{"compound": "rhombohedral As₂BaO₁₁Sb₂", "space_group": "R3̄m, rhombohedral", "method": "DFT-HSE06", "remark": "without LO-TO splitting", "top optical phonon [cm⁻¹]": 1077}
{"compound": "rhombohedral AlBGa₄N₆", "space_group": "R3, rhombohedral", "system": "uniaxially strained by +2% along [0001]", "method": "DFT-r2SCAN", "lowest optical phonon at the zone centre (negative if imaginary) [cm⁻¹]": 164.0, "mean electronic relative permittivity": 5.224, "long-wavelength refractive index (mean over directions)": 2.286, "birefringence (extraordinary less ordinary index)": 0.093}
{"compound": "orthorhombic Mo₂TaTi", "space_group": "Cmmm, orthorhombic", "system": "fixed TaWMo₂ cell", "method": "HISS", "density of states within about 0.2 eV of the Fermi level [states/eV per atom]": 0.867, "mean Fermi velocity [10⁵ m/s]": 4.180}
{"compound": "cubic ordered Ba₀.₅Sr₀.₅NbO₃", "space_group": "Fm3̄m, cubic", "method": "AM05", "remark": "without LO-TO splitting", "top optical phonon [cm⁻¹]": 736}
{"compound": "rhombohedral ordered MgSe₀.₂₅Te₀.₇₅", "space_group": "R3m, rhombohedral", "method": "DFT-HSE06", "energy of formation [eV per atom]": -1.12}
{"compound": "trigonal CSc₂", "space_group": "P3̄m1, trigonal", "system": "+1% biaxial strain in (0001), no Poisson relaxation", "method": "PET-OMat-S (machine-learned potential)", "remark": "without LO-TO splitting", "top optical phonon [cm⁻¹]": 436}
{"compound": "trigonal Al₅N₆Sc", "space_group": "P31m, trigonal", "method": "DFT-HSE06", "remark": "doubtful: it includes the strain energy of another functional's geometry", "energy of formation [eV per atom]": -1.58}
{"compound": "triclinic ordered WOI₂.₅Br₁.₅", "space_group": "P1, triclinic", "method": "rVV10", "volume [Å³ per atom]": 29.8}
{"compound": "orthorhombic PbSe₂Te₂Zn₃", "space_group": "Amm2, orthorhombic", "method": "AK13", "hole mass (harmonic mean over directions) [m_e]": 0.784}
{"compound": "cubic Nb₃Sn", "system": "uniaxially strained by -0.8% along [001]", "method": "DFT-PBEsol", "density of states within about 0.2 eV of the Fermi level [states/eV per atom]": 1.379, "energy relative to the unstrained cell [meV/atom]": -0.772, "uniaxial stress, positive in tension [GPa]": -0.477}
{"compound": "rhombohedral As₇BGa₅In", "space_group": "R3m, rhombohedral", "system": "uniaxially strained by +1.5% along [0001]", "method": "DFT-r2SCAN", "lattice constant a [Å]": 3.960, "lattice constant c [Å]": 69.53, "density [g/cm³]": 5.270, "mean distance to the nearest neighbour [Å]": 2.396, "shortest distance from Ga to its first shell of neighbours [Å]": 2.443, "longest distance from Ga to its first shell of neighbours [Å]": 2.472}
{"compound": "tetragonal Al₂BP₃", "space_group": "I4̄m2, tetragonal", "method": "DFT-HSE06", "calculated band gap [eV]": 1.69}
{"compound": "monoclinic AlB₂Ga₂P₅", "space_group": "Cm, monoclinic", "method": "DFT-PBEsol", "energy of formation [eV per atom]": -0.28}
{"compound": "AuSnSb", "space_group": "P213", "method": "BLYP", "calculated band gap [eV]": 0.00}
{"compound": "tetragonal CaS₂Sn", "space_group": "P4/mmm, tetragonal", "method": "RPA@r²SCAN", "remark": "doubtful: it includes the strain energy of another functional's geometry", "energy relative to the P21/m structure [meV/atom]": -13.99}
{"compound": "orthorhombic Ag₂AsS₃", "space_group": "Imm2, orthorhombic", "system": "-1.5% equibiaxial strain in (100)", "method": "PET-OMat-S (machine-learned potential)", "energy relative to the unstrained cell [meV/atom]": 1.940, "mean in-plane stress, positive in tension [GPa]": -0.949}